compound & space group & case & functional & result \\
\hline
Ta4WSi3 & I4/mcm & - & r²SCAN & incompressibility 240 GPa \\
Mn2Co3Al & Cmmm & (131) surface & RPBE & surface energy σ 2.1 J/m² \\